[PBEsol] CaMgS2O8 [P-3m1] (remark: doubtful): m_h* (harmonic average over directions) = 2.541 mₑ
[MS0] CsGeIO6 [P312]: m_h* (harmonic average over directions) = 2.505 mₑ
[PBEsol] CaCu2SSe3Sn [Cm] (remark: doubtful): m_h* (harmonic average over directions) = 0.673 mₑ
[HSE06] CaCsI6La [P312] (remark: doubtful): m_h* (harmonic average over directions) = 3.134 mₑ
[PBEsol] Ca5O6Sr [C2/m]: m_h* (harmonic average over directions) = 0.824 mₑ, Hill shear modulus = 74.78 GPa, Hill-averaged Young's modulus = 183.1 GPa, polycrystalline Poisson's ratio ν (Hill average) = 0.224, v_L (polycrystal) = 7.469 km s⁻¹, transverse wave speed c_T in a polycrystalline solid = 4.453 km s⁻¹
[rVV10] YGaI4 [C2/m]: m_h* (harmonic average over directions) = 0.499 mₑ, Hill shear modulus = 8.18 GPa, Hill-averaged Young's modulus = 20.83 GPa, polycrystalline Poisson's ratio ν (Hill average) = 0.274
[PBEsol] CsLiZn2P2 [P-3m1]: m_h* (harmonic average over directions) = 0.256 mₑ, Hill shear modulus = 28.42 GPa, Hill-averaged Young's modulus = 71.22 GPa, elastic modulus C11 = 117.2 GPa, elastic modulus C12 = 35.34 GPa
[PBEsol+D3(BJ)] In2Ga2S3Se [P3m1]: m_h* (harmonic average over directions) = 0.346 mₑ, Hill shear modulus = 21.29 GPa, Hill-averaged Young's modulus = 53.97 GPa, elastic modulus C11 = 92.28 GPa, elastic modulus C12 = 29.56 GPa